First-principles data

CaO$_3$Ti (#221)
functional: GW (G0W0@PBEsol)
calculated direct band gap: 3.911 eV
experiment: CaO3Ti (orthorhombic perovskite, Pnma): smallest direct gap = 3.5 eV (Gamma-Gamma, approximate)

HgS$_2$Zn (#8), +0.8% (001) biaxial strain
functional: PBEsol
calculated E$_{gap}$: 0.4 eV

O'3-NaNiO2 (C2/m), -3.6% biaxial strain in the (001) plane, other dimensions held
functional: SevenNet-l3i5 (machine-learned potential)
ΔE vs. the undeformed cell: 20.06 meV/atom
half-trace of the in-plane stress tensor (compression negative): -9.366 GPa

CoNi$_6$Pt (#166)
functional: SCAN
near-Fermi-level density of states (DOS, window half-width ≈ 0.2 eV): 0.948 states/eV per atom
spin polarization around the Fermi energy: -68.77 %
maximum local spin moment: 2.077 Bohr magnetons

Cr2NbC3 (P-3m1)
functional: SevenNet-0 (machine-learned potential)
remark: without LO-TO splitting
highest optical phonon frequency at Γ: 601 cm⁻¹

NaScI4, sheet
functional: PBEsol
E$_{vac}$ − E$_{VBM}$: 6.1 eV

As$_2$Ta (#139)
functional: PBEsol
C13: 93.28 GPa
C33: 282.5 GPa
C44: 79.60 GPa
orientationally averaged unscreened plasma frequency: 8.232 eV
unscreened plasma energy in the basal plane: 8.347 eV
intraband plasma energy for polarisation parallel to the c axis: 7.999 eV

AgLiS$_2$ (#58)
functional: PBEsol
formation energy per atom: -0.4 eV per atom